Simulation summary

| Crystal | Space group | System | Functional | Result |
|---|---|---|---|---|
| cubic ruthenium aluminide | Pm-3m | interstitial nitrogen diffusion, at the top of the highest barrier on the 3D diffusion pathway, 2 Ru and 2 Al neighboring N | DFT (r2SCAN) | shortest nitrogen-ruthenium distance 1.83 Å; shortest nitrogen-aluminum distance 1.98 Å; distance between the N atom and the closest Ru site of the perfect lattice 1.57 Å; nitrogen hopping distance 1.49 Å |
| interstitial N at the asymmetric 70° grain boundary (10 -6 -4 1)/(8 -6 -2 -9) in hcp Ru | - | site ranked 42 of 130 from the most stable by a learned potential, 0.99 solute atoms per nm² | DFT (r2SCAN) | minimum N-Ru internuclear distance 1.89 Å; net atomic charge of the N solute from Bader analysis -1.04 e; Voronoi volume of the nitrogen solute atom 9.5 Å^3 |